Simulation summary

At the rev-vdW-DF2//r2SCAN+rVV10 level, AlMe2Cl adsorbed on α-cristobalite SiO2(101) with 4.9 F per nm² (undissociated, 0.61 molecules/nm²) (remark: not checked against measurements) shows an adsorption energy relative to half a free dimethylaluminum chloride molecule, [AlMe2Cl]2 of 0.15 eV.

According to PBEsol, the band of the rock of CH3 bonded to Si (mixed with the antisymmetric Si-C stretch of CH3 bonded to Si; the 2nd highest in wavenumber of 3 such; 2 modes per cell) at the reacting site after the step O-H* + SiMe3(NMe2) → O-SiMe3* + HNMe2 on 4H-SiC(0001), with one OH on each top Si atom (1.0 nm² cell) (remark: not checked against measurements; an idealized termination; the product may have lower forms) has an IR intensity per cell from the dynamic dipole normal to the surface of 1.3 km/mol.

At the r2SCAN+rVV10 level, In single atom + V_S(top) in free-standing 1T-ZrS₂ monolayer (relaxed adsorption geometry, approach from above) shows an atoms-in-molecules (AIM) charge on In of 0.39 e, a distance of closest approach between In and S atoms of 2.89 Å and a distance of closest approach between In and Zr atoms of 3.56 Å.

According to scalar-relativistic r2SCAN, an isolated neutral Cs–Hg atom pair (lowest-energy state found, classical scattering from the repulsive branch, Cs incident on Hg at rest, as a function of laboratory energy) (remark: not checked against measurements) has a nuclear contribution to the stopping cross section at 166 eV of 489 eV Å², a nuclear contribution to the stopping cross section at 499 eV of 955 eV Å², a nuclear contribution to the stopping cross section at 1663 eV of 1860 eV Å² and a nuclear contribution to the stopping cross section at 4988 eV of 3120 eV Å².

At the r2SCAN+rVV10//rev-vdW-DF2 level, SiCl₂F₂* → SiCl₂F* + F* on C49 TiSi₂(021) (Si-terminated, a < c < b setting) (remark: not checked against measurements) shows a reaction energy for separately adsorbed reactants and products of -0.60 eV.

According to ωB97X-D3(BJ), the transition state for gas-phase ligand exchange between TiF₄ and Al(CH₃)₃ to give Ti(CH₃)F₃ and Al(CH₃)₂F (singlet PES, step 2/2) has an imaginary-mode wavenumber (magnitude) of 61 cm-1 and a Hirshfeld group charge Q of the atoms originating from the first reactant of -0.27 e.

At the ωB97M-V//ωB97X-D3(BJ) level, cleavage of free GaCl₂I⁺ into GaClI and Cl with the charge retained on the Cl fragment (remark: not checked against measurements) shows a dissociation energy D_0 of 7.21 eV.

At the r2SCAN+rVV10 level, Zn-Si co-doped wurtzite GaN with 8.33% Zn and 8.33% Si on the cation sites ((0001)-oriented film at 0% biaxial strain, single Ga₄₀Zn₄Si₄N₄₈ special quasirandom structure) shows an average Bader charge of Ga of 1.67 e, an average Bader charge of Zn of 1.12 e, an average Bader charge of Si of 3.13 e and an average Bader charge of N of -1.75 e.

According to RPBE//rev-vdW-DF2, the reaction MoO(OH)Br2* + H* → MoOBr2* + H2O* on Mo(110) (remark: this method puts whole depositions too far uphill) has a reaction energy for separately adsorbed reactants and products of 1.10 eV.

According to r2SCAN on r2SCAN+rVV10 geometries, a Si atom (in SiH3; bonded to 3 H, and to 2 Ta of the surface; one of 2 alike) of reacted Si2H6 (split into 2 × SiH3 (on Ta)) on uncovered, distorted (100) face of TaN in its cubic phase (adsorbed at a surface density of 0.65 × 10¹⁴ per cm²) (remark: the thin slab distorts; the surface is metastable, as it has a lower form; other products may be lower) has a ground-state Bader charge of Si of 1.53 e, a final-state partial charge on Si from Bader analysis, including the charge of the core hole of 0.80 e and an adsorbate's uptake of Bader electrons in response to core ionisation (overstates the charge transfer) of 0.80.

At the DD-PBE0 level, O vacancy in amorphous In–Zn–O with a cation ratio In:Zn of 1:3 (153-atom supercell, sample 6, EF at the CBM, referenced to ½O₂) (remark: a learned potential made the glass; not checked against measurements; corrected for the glass's own relaxation) shows a formation energy of the most stable site plus percolation barrier for migration, charge +2 of 3.63 eV.

At the optB88-vdW//rev-vdW-DF2 level, HCHO on Al/Co-terminated CoAl(110) (remark: the same calculation in rev-vdW-DF2 missed its lab check) shows an adsorption energy E_ads (negative = bound) of -1.63 eV and a formation energy E_f with respect to gaseous CH₄, H₂O and H₂ of 0.63 eV.

At the optB88-vdW//rev-vdW-DF2 level, the elementary step CCCC* → 2C2* on silicon-terminated IrSi(011) (indexed with b < a < c) (remark: not checked against measurements) shows a reaction energy for separately adsorbed reactants and products of 0.44 eV.

According to PBEsol, Zn-Si co-doped wurtzite AlN with 8.33% Zn and 8.33% Si on the cation sites ((0001)-oriented film at 0% biaxial strain, single Al₄₀Zn₄Si₄N₄₈ special quasirandom structure) (remark: not checked against measurements) has a stiffened longitudinal acoustic velocity along c of 10.34 km s⁻¹.

At the HSE06 level, Ir_W in free-standing monolayer 2H-WS₂ shows an equilibrium charge state at midgap of 0.00 e, a most positive stable charge state of 1 e and a q_min (stable charge states) of -1 e.

According to ωB97X-D3(BJ), the gas-phase protolysis Rh(C2H4)2Cp + CH3OH → Rh(C2H4)2(CH3O) + CpH has an entropy of activation at 298 K with respect to the free reactants (singlet channel, 1 bar standard state) of -184.3 J/(mol K) and a ZPE correction to the singlet barrier height measured from the isolated reactants of -5.1 kJ/mol.

At the r2SCAN level, a free-standing 0.76 nm thick (100) film of Rh (Fm-3m) (4 atomic layers, with 6.9 F atoms/nm² adsorbed in an ordered layer on the top face) (remark: magnetic here, unlike the bulk, perhaps spuriously; functionals differ widely on its moments) shows a maximum atomic magnetic moment of 0.43 μB, a minimum local magnetic moment (negative if antiparallel to the largest) of -0.06 μB and a summed site magnetic moments Σm_i per 9-atom cell of 0.96 μB.

At the HSE06 level, monoclinic (P21/c) ZrO2 with Pr on 6.25% of the cation sites and compensating vacancies on 1.56% of the O sites (stress-free, one quasi-random Zr30Pr2O63 cell) shows a mean static k value at fixed strain of 19.9, a minimum principal value of the static relative permittivity tensor at fixed strain of 16.9, an ε2^S (static, ε1^S ≤ ε2^S ≤ ε3^S, principal values) of 20.7 and a greatest principal value of the static relative permittivity tensor at zero strain change of 22.1.

At the optB86b-vdW on r2SCAN geometries level, Ag diffusing by the vacancy mechanism in orthorhombic nickel monosilicide (Pnma, no. 62) (Si sublattice, paired with V_Si, lattice parameters b < a < c) (remark: not checked against measurements; an upper bound; activation energies built on it missed their lab check) shows a migration barrier Em (∥ [010]) of 1.35 eV, an upper bound on the 3D migration barrier of 1.61 eV and an energy of the highest solute–vacancy exchange transition state above the lowest-energy solute–vacancy pair of 0.41 eV.

According to RPBE + transition-state theory with r2SCAN vibrations, Pt2Al3 (P-3m1) (0.2 at.% excess Al) (remark: the same calculation in r2SCAN missed its lab check on diffusion in compounds; a lower path may exist) has an Ea of Al net-transport diffusivity (not tracer) at 300 °C, ∥ c of 1.26 eV, a log10 D_Al (cm²/s) at 100 °C, ∥ c, net transport, not tracer of -19.8, a log10 D_Al (cm²/s) at 300 °C, ∥ c, net transport, not tracer of -13.9 and a log10 D_Al (cm²/s) at 400 °C, ∥ c, net transport, not tracer of -12.2.

At the rev-vdW-DF2 level, an ordered monolayer of the amine C6H7N (R-NH2 → RNH2*, R = phenyl) on clean (0001) facet of α-phase Al₂O₃ (grafting density 5.11 molecules/nm², 2 per simulation cell) (remark: this kind of calculation missed its lab check; such changes were mostly too negative) shows a work function change upon coating (vacuum level shift, no band bending) of -3.18 eV.

According to r2SCAN+rVV10, lead-doped Hf₀.₅Zr₀.₅O₂ in the polar Pca2_1 phase, Pb on 9.38% of cation sites with compensating V_O on 4.69% of O sites (0 GPa, one Zr₁₅Hf₁₄Pb₃O₆₁ quasirandom supercell, spatially uniform +P to −P switching, cross-plane oxygen motion through Pbcm) has a mean anion displacement between the two polarization states, relative to the cations of 0.661 Å and an effective charge per anion over the polarization reversal path of -2.09 e.

At the r2SCAN+rVV10 level, the reaction SiH3Me → SiH2Me* + H* (SiH3Me = methylsilane) on Si₀.₅Ge₀.₅(100)-2×1 surface with one chlorine atom bonded to each end of every dimer (supercell area of 1.22 nm²) (remark: one random arrangement of the alloy) shows a Si-Si separation at the saddle point (bond formed in the reaction) of 2.67 Å, a H–Ge separation at the saddle point for the bond that forms of 2.08 Å, a Si–H separation at the saddle point for the bond that breaks of 1.83 Å and a lower limit on the imaginary-mode wavenumber at the TS of 804 cm-1.

At the HSE06 level, wurtzite AlN with Mg on 8.33% of the cation sites and Ta on 4.17% of the cation sites (stress-free, one quasi-random Al42Mg4Ta2N48 cell) (remark: the same calculation in r2SCAN+rVV10 missed its lab check) shows an in-plane optical dielectric constant (perpendicular to c) of 4.28 and a high-frequency dielectric constant parallel to the c axis of 4.48.

According to binary-encounter-Bethe (BEB) theory on Hartree-Fock orbitals with an ωB97M-V threshold, gaseous FeI2(CO)2 (name: dicarbonyldiiodoiron) (remark: not checked against measurements; its ionization threshold is unsure; Hartree-Fock's electronic state may differ from DFT's; a ground state's spin is unsure) has a total ionization cross section at an incident electron energy of 70 eV of 17.7 Å², a total ionization cross section at an incident electron energy of 100 eV of 16.9 Å², a total ionization cross section at an incident electron energy of 200 eV of 13.3 Å², a total ionization cross section at an incident electron energy of 500 eV of 7.93 Å² and a total ionization cross section at an incident electron energy of 1000 eV of 4.86 Å².

According to HSE06 on r2SCAN+rVV10 geometries, Bernal-stacked bilayer BN in the parallel Ab Bc configuration (compressed along the stacking direction at 0.5 GPa, stacking written bottom first, anions in caps) (remark: not checked against measurements; the conduction edge is a shallow state that may depend on the vacuum's width) has a zone-center conduction-band minimum (CBM) measured from the upper-surface vacuum level of -0.744 eV, a fraction of the CBM state localized on layer 1 from the bottom of 42 % and a fraction of the CBM state localized on layer 2 from the bottom of 58 %.

According to PBEsol, Pd migration by the interstitial mechanism in diamond-cubic Ge (Fd-3m) (path: the lowest for long-range travel, charge 0) (remark: the same calculation in r2SCAN missed its lab check) has a pressure derivative of the migration barrier, dE_m/dP of -2.2 Å³, a strain derivative of the migration barrier for biaxial strain in the (001) plane (tensile positive), minimum over orientations of 10 meV/%, a biaxial strain sensitivity of the activation energy for migration, (001) plane, tension positive, signed maximum over orientations of 13 meV/%, a minimum strain derivative of the migration barrier over orientations, uniaxial stress along [110] (tensile strain positive) of -3 meV/% and a maximum strain derivative of the migration barrier over orientations, uniaxial stress along [110] (tensile strain positive) of 15 meV/%.

According to RPBE on rescaled rev-vdW-DF2 geometries, Ge-substituted NiSi₂(111) (Si-terminated, one Si → Ge, site depth 4.6 Å) (remark: the same calculation in rev-vdW-DF2 missed its lab check on pure metals) has a formation energy of substitutional Ge on the Si site (referenced to the elemental solids) of 0.45 eV.

At the r2SCAN+rVV10 level, B₂H₆ adsorbed on bare Ti-terminated TiN(111) (coverage 1.08 per nm², reacted: split into 2 × BH2 (on Ti) and 2 × H (on Ti), 4 B-H bonds opened) (remark: may include a change of the slab's magnetic state; the slab's magnetism is unchecked; the slab's magnetism is probably much exaggerated) shows a total Bader charge of the atoms originally in the adsorbate of -3.22 e, a ΔΦ_ads of 0.06 eV and an absolute Hirshfeld spin moment of the adsorbate of 0.07 μB.

At the r2SCAN-D4//ωB97X-D3(BJ) level, the gas-phase dissociation (SiMe2OMe)2O → CH3OSi(CH3)OSi(CH3)2OCH3 + CH3 (parent molecule: 1,3-dimethoxytetramethyldisiloxane) (remark: not checked against measurements) shows a bond cleavage energy at 0 K of 3.73 eV.

At the r2SCAN level, an O atom (bonded to 2 In and 1 Zn; to 3 In and 1 Zn without the defect; 3.39 Å from the defect) at an O vacancy (charge 0; the missing O was bonded to 3 In and 1 Zn; nearest metals Zn at 1.8 Å, In at 2.0 Å, In at 2.5 Å, In at 2.7 Å and Zn at 2.8 Å) in amorphous In-Zn-O with In:Zn = 1:1 (remark: such values missed their lab check; a learned potential made the glass) shows a ¹⁷O C_Q of 3.14 MHz and a η (EFG) of 0.71.

According to HSE06-D3(BJ)//r2SCAN+rVV10, the reaction O-[C3H9Si]* + Hf(NMe2)4 → O-Hf(NMe2)3* + [C3H9Si]NMe2 (Hf(NMe2)4 = tetrakis(dimethylamido)hafnium) at a full inhibitor layer of (dimethylamino)trimethylsilane (bound by SiMe3(NMe2) + H* → SiC3H9* + C2H7N; 2.7 per nm²) on amorphous MoO₃ with 4.1 OH/nm² (model of the native oxide on Mo) (supercell area of 1.46 nm²) (remark: not checked against measurements; one patch of a glass that a learned potential made) has a ΔE, separated reactants → adsorbed products of 0.20 eV.